With scalar-relativistic ωB97M-V, we obtain for the carbon–magnesium neutral-atom pair in isolation (lowest electronic state found, relative to the separate atoms) (remark: not checked against measurements) an E$_{int}$ at R = 0.3 Å of 807.8 eV, an E$_{int}$ at R = 0.35 Å of 570.5 eV, an E$_{int}$ at R = 0.4 Å of 408.9 eV, an E$_{int}$ at R = 0.45 Å of 297.6 eV, an E$_{int}$ at R = 0.5 Å of 219.8 eV and an E$_{int}$ at R = 0.6 Å of 125.9 eV. With r²SCAN, we obtain for a P$_\text{W}$ center in W [Im$\bar{3}$m, No. 229] (remark: the same calculation in PBEsol missed its lab check) a defect relaxation volume of -3.8 Å^3, a formation energy sensitivity to equibiaxial tensile strain in the (110) plane, ∂E$_{form}$/∂ε of 91 meV/% and a slope of defect formation energy vs. axial tensile strain, uniaxial stress in the [100] direction of 36 meV/%. Calculations on a C atom (bonded to H and 2 C; one of 2 alike) of intact adsorbed (benzene)(1,3-cyclohexadiene)ruthenium on Mo(110) with half a monolayer of O adsorbed at three-fold hollows in a (2×1) pattern (coverage 0.89 per nm²) with PBEsol ΔSCF on r²SCAN+rVV10 geometries (remark: its lab check passed, but had no case like this; partly dissociated, with a bond stretched by over 18%; at best metastable, as a reacted form is lower) yield a binding energy of the C 1s photoemission line (zero at the Fermi level, calibrated using one measured line) of 283.89 eV. With r²SCAN+rVV10, we obtain for polar orthorhombic (Pca21) ZrO2 with Ge on 6.25% of the cation sites ((111) film at +2% biaxial strain, one quasi-random Zr30Ge2O64 cell, uniform polarization reversal with oxygen crossing the cation planes, through Pbcm) (remark: the polar phase is strongly distorted) an average anion displacement relative to the cations of 0.883 Å and an effective charge per anion over the polarisation reversal path of -2.03 e. With rev-vdW-DF2, we obtain for gaseous Ga(C7H9N)Cl2H (C7H9N has SMILES Cc1cncc(C)c1) (from the crystal with space group P21/c, 4 formula units per primitive cell) a dipole moment of 9.49 D, a lowest harmonic vibrational frequency of 13 1/cm, a mean Ga–Cl bond distance of 2.192 Å and a mean Ga–N bond distance of 2.074 Å. Calculations on near-interface oxygen vacancy in a-Al$_{2}$O$_{3}$/a-InGa$_{3}$Zn$_{2}$O$_{8}$ (1.2 Å into the amorphous Al2O3 from interface 1, total charge +2, reaction: H in the O vacancy + H on a nearby anion → the vacancy + H2) with r²SCAN + harmonic transition-state theory (remark: one path at one site in one model; may include a change elsewhere in the stack; only H's modes are counted; no tunnelling; not checked against measurements) yield a forward H/D kinetic isotope effect at 125 °C of 3.9, a forward H/D kinetic isotope effect at 400 °C of 2.3, a reverse H/D kinetic isotope effect at 125 °C of 2.4 and a reverse H/D kinetic isotope effect at 400 °C of 2.0. With PBEsol on r²SCAN+rVV10 geometries, we obtain for an isolated slab with 8 metal-atom layers built from bulk ferroelectric Pca21 ZrO$_{2}$ in the (011) orientation (polar axis c, with 5 H2O taken up on each face per 38 Å² cell) (remark: not checked against measurements) a total energy of the corresponding bulk phase relative to the bulk m-phase (P21/c) of 52.3 meV per cation. Calculations on the band of the bend of OH bonded to two Al (the highest in wavenumber of 3 such; 5 modes per cell) at the reacting site before the step O-H* + MoCl5 → O-MoCl4* + HCl on α-Al$_{2}$O$_{3}$(0001) (hydroxylated, bridging OH: 15.3 nm⁻²) (1.4 nm² cell) with r²SCAN+rVV10 (remark: not checked against measurements) yield an integrated IR absorption intensity per cell, polarised along the surface normal of 62 km/mol. Calculations on the neon–copper neutral-atom pair in isolation (lowest electronic state found, the interaction energy over the bare nuclei's repulsion) with scalar-relativistic r²SCAN (remark: not checked against measurements) yield a φ(r = 1.6 Å) of 0.000815, a φ(r = 1.8 Å) of 0.000389, a φ(r = 2 Å) of 0.000203, a φ(r = 2.2 Å) of 0.000112, a φ(r = 2.4 Å) of 6.15e-05 and a φ(r = 2.6 Å) of 3.2e-05. Calculations on [Ti(OH)$_{4}$(H$_{2}$O)$_{2}$](aq) + C$_{2}$H$_{4}$O$_{2}$ ⇌ [Ti(C$_{2}$H$_{3}$O$_{2}$)(OH)$_{3}$(H$_{2}$O)](aq) + 2 H$_{2}$O (ligand, in any protonation state: acetate) with ωB97M-V/SMD//B3LYP-D4 with no outer waters (remark: not checked against measurements, and ωB97M-V/SMD's mean absolute error on binding constants is 8.1 log units) yield a base-10 logarithm of the equilibrium constant at 25 °C of 6.1 and a ΔG°_rxn(25 °C) of -35.0 kJ/mol. With r²SCAN with HSE06 band edges, we obtain for a Mo$_\text{i}$ center in tetragonal HfO$_{2}$ (in the growth that favours it most, with chemical potentials relative to the elements of 0 eV for Mo) (remark: a lower state may be missing; not checked against measurements) a defect formation energy ΔH$_{D}$,q (q = +2, E$_{F}$ = E$_{V}$) of -2.81 eV, a defect formation energy ΔH$_{D}$,q (q = +1, E$_{F}$ = E$_{V}$) of 1.58 eV, a defect formation energy ΔH$_{D}$,q (q = 0, E$_{F}$ = E$_{V}$) of 6.19 eV and an E$_{form}$ (E$_{F}$ at midgap) of 3.56 eV. Calculations on the reaction Al(N(CH3)2)2(MeCp)* → Al(N(CH3)2)(MeCp)* + N(CH3)2* on Al/Sc-terminated Al3Sc(111) with harmonic transition-state theory on r²SCAN+rVV10//rev-vdW-DF2 (remark: the same calculation in rev-vdW-DF2 missed its lab check on barriers) yield a log₁₀ of the forward rate constant k$_{f}$ (s⁻¹) at 200 °C of 7.2, a log₁₀ of the forward rate constant k$_{f}$ (s⁻¹) at 300 °C of 8.3, a log₁₀ of the forward rate constant k$_{f}$ (s⁻¹) at 400 °C of 9.1, a 300 °C reverse rate constant per site at unit coverages, log10(k/s⁻¹) of 5.0 and a base-10 logarithm of the reactive sticking coefficient at 300 °C of 0.0. Calculations on the I2 stacking fault on (0001) in CdS [P63mc] with PBEsol on r²SCAN geometries yield a −eΔφ across the fault, going toward the cation face (φ = electrostatic potential) of -0.068 eV. Calculations on Si nitride Si-N bond cleavage by HF2⁻ (Si(NH2)3-NHSi(OH)3 cluster, aqueous phase) (with 3 extra explicit water molecules and 1 M etchant, via an associative route) with ωB97M-V/C-PCM//B3LYP-D4 (remark: this method missed its lab check) yield a Gibbs free energy change for forming the third intermediate (adduct) from the isolated reactants at 25 °C of -1.5 kJ/mol, a Gibbs free energy change at 25 °C on going from the separated reactants to transition state 4 (breaking of the Si-N bond) of 2.2 kJ/mol and a Gibbs free energy of the product complex relative to the separated reactants at 25 °C of -50.0 kJ/mol. With r²SCAN+rVV10, we obtain for polar Pca2₁ ZrO$_{2}$ with cation-site fractions of 3.12% Sc and 3.12% Ta (stress-free, one quasi-random Zr30ScTaO64 cell, uniform polarization reversal with oxygen crossing the cation planes, through Pbcm) (remark: not checked against measurements) a switching barrier E$_{b}$ of 129.9 meV per formula unit, an energy difference between the reversed and initial states at fixed dopant positions of -0.3 meV per formula unit and a P$_{s}$ along c (ΔP/2) of 66.9 μC/cm2. Calculations on the elementary step CH$_{3}$NH$_{2}$* → CH$_{3}$NH* + H* at the Al/Rh-terminated (110) surface of RhAl with harmonic transition-state theory on optB88-vdW//rev-vdW-DF2 (remark: the same calculation in rev-vdW-DF2 missed its lab check on barriers) yield a log₁₀ of the forward rate constant k$_{f}$ (s⁻¹) at 200 °C of 3.4, a log₁₀ of the forward rate constant k$_{f}$ (s⁻¹) at 300 °C of 5.1, a log₁₀ of the forward rate constant k$_{f}$ (s⁻¹) at 400 °C of 6.2, a 300 °C reverse rate constant per site at unit coverages, log10(k/s⁻¹) of 4.2 and a base-10 logarithm of the reactive sticking coefficient at 300 °C of -2.4. Calculations on the first transition state in the aqueous cleavage of the Si-Si bond of SiH(SiH3)2-SiH3 (a cluster model of silicon) by water (helped by F⁻) (3 further explicit waters, etchant at 1 mol/L, associative path; at this point: Si-O forms and 2 H transfers) with B3LYP-D4/C-PCM yield a silicon–silicon separation along the bond to the leaving group of 2.338 Å, an imaginary-mode frequency ν$_{i}$ (magnitude) of 111 1/cm, a forming Si–O bond distance of 2.231 Å and an angle between the incoming and leaving groups at the reaction center of 87 °. Calculations on W on C's site in 3C-SiC [F-43m] with r²SCAN with HSE06 band edges (remark: spin-orbit coupling matters here, and is left out; less sure for a partly filled d or f shell; a charge may not be stable; an unsure finite-size correction) yield a transition level (4+/2+) above E$_{v}$ of 0.02 eV and a transition level (4+/2+) below E$_{c}$ of 2.20 eV. Calculations on an adlayer of dmbd on Al-terminated RuAl(100) (1.61 nm² cell, dmbd: 2,3-dimethylbutadiene) with r²SCAN+rVV10//rev-vdW-DF2 (remark: not checked against measurements; a forced packing, past saturation) yield an average adsorption energy per adsorbate at a coverage of 3.7 nm⁻² (negative if bound) of -0.84 eV and an average adsorption energy per adsorbate at a coverage of 4.3 nm⁻² (negative if bound) of -0.43 eV. With rev-vdW-DF2//r²SCAN+rVV10, we obtain for the reaction CuCl2(py)* → CuCl2(py)(g) (py = pyridine) at the added Cu atom (originally bonded to 3 Cu) on Cu(111) with one atom added on the surface (1.37 nm² cell) (remark: not checked against measurements; a state may be metastable) an E$_{des}$(etch product) of 2.85 eV. With scalar-relativistic PBE0, we obtain for the arsenic–strontium neutral-atom pair in isolation (lowest electronic state found, head-on collision, by centre-of-mass energy) (remark: not checked against measurements) a distance of closest approach at 1 eV of 2.104 Å, a distance of closest approach at 3 eV of 1.952 Å, a distance of closest approach at 10 eV of 1.698 Å, a distance of closest approach at 30 eV of 1.419 Å, a distance of closest approach at 100 eV of 1.117 Å and a distance of closest approach at 300 eV of 0.849 Å. With r²SCAN-D4//ωB97X-D3(BJ), we obtain for the gas-phase dissociative electron attachment e⁻ + GaMe(OH) → Ga(OH) + CH3⁻ (remark: not checked against measurements) a thermochemical threshold at 0 K of 1.05 eV. With r²SCAN-D4/SMD//B3LYP-D4 with no outer waters, we obtain for the aqueous conversion of [Bi(NH3)2(OH)(H2O)3]²⁺ (roughly octahedral, singlet) to [Bi(NH3)2(OH)(H2O)2]²⁺ (square pyramidal, singlet) (balanced by liquid water) (remark: not checked against measurements) a standard Gibbs energy difference (products − reactants) at 25 °C of -1.6 kJ/mol. With PBEsol ΔSCF on r²SCAN+rVV10 geometries, we obtain for a C atom (bonded to H, 2 C and Mg; one of 5 alike) of intact adsorbed MgCp2 on clean NiAl(110) (coverage 1.08 per nm²) (remark: not checked against measurements; partly dissociated, with a bond stretched by over 18%) a core-level C 1s binding-energy shift (relative to C bonded to H, 2 C and Mg in gaseous MgCp2, after adding the adsorbate-free surface's work function) of -0.99 eV. With rev-vdW-DF2, we obtain for Rh(100) with N at the transition state for inward diffusion (1.7 N atoms/nm², between its most stable site on the surface and that up to 2.15 Å deep) a maximum relaxation distance of any host atom of 0.57 Å and a lattice distortion energy of the host of 1.41 eV. With ωB97M-V/SMD//B3LYP-D4, we obtain for the first transition state in the aqueous cleavage of the Si-O bond of SiF-O at a corner of the cube Si8O12, whose other corners bear H (a cluster model of SiO2) by water (3 further explicit waters, in pure water, associative path; at this point: Si-O forms) a Si-O Wiberg bond order (bond to the leaving group) of 0.70, an IAO charge on the central Si atom of 1.97 e, a leaving O atom charge (IAO) of -1.01 e and a Wiberg bond index (WBI) for the incipient Si–O bond of 0.24. With r²SCAN+rVV10, we obtain for a stack of two identically oriented WS$_{2}$ monolayers gliding from the AbA BcB to the AbA CaC arrangement (at -4% biaxial strain, sites lettered from the bottom, anions in capitals) (remark: this method missed its lab check) a Frenkel–Kontorova soliton width for a shear wall of 5.29 nm. With PBEsol on r²SCAN geometries, we obtain for an extra Ni atom in amorphous Al2O3 (charge 0, mean over cells' lowest sites) (remark: not checked against measurements; a learned potential made the glass) a heat of solution relative to bulk Ni of 2.30 eV and an insertion energy relative to an isolated Ni atom of -3.16 eV. Calculations on Er on Al's site in wurtzite AlN [P63mc] with r²SCAN yield an Er–N nearest-neighbour bond length for charge +1 of 2.12 Å and a displacement of Er from the lattice site in charge state +1 of 0.16 Å. Calculations on gaseous ReO3H (name: hydridotrioxorhenium) with ωB97X-D3(BJ) yield a Re Hirshfeld charge of 0.84 e, a per-atom O Hirshfeld charge of -0.28 e and a H Hirshfeld charge of -0.01 e. With r²SCAN+rVV10, we obtain for an isolated slab with 6 metal-atom layers built from bulk ferroelectric Pca21 Hf$_{0.5}$Zr$_{0.5}$O$_{2}$ in the (001) orientation (polar axis c, Hf and Zr in alternate planes, at -3% biaxial strain, with 1 × (OH⁻ added on the positive face and H⁺ added on the negative face) per 25 Å² cell) (remark: not checked against measurements) a mid-film polar off-centering as a proportion of bulk, measured along the bulk off-centering direction of 102 %, a magnitude of the in-plane cation–anion polar displacement at the film center of 0.010 Å and an out-of-plane cation displacement relative to the anions at the slab centre (towards the positive face) of 0.315 Å. With GGA-PBEsol, we obtain for Pd$_{3}$Ca$_{2}$Ge [R$\bar{3}$m, No. 166] (remark: not checked against measurements) a (ρ₀λ)_a, constant mean free path of 26.1 ×10⁻¹⁶ Ω m², a resistivity–mean free path product for transport along c, constant-λ approximation of 12.2 ×10⁻¹⁶ Ω m² and a direction-averaged ρ₀λ product (constant mean free path approximation) of 18.9 ×10⁻¹⁶ Ω m².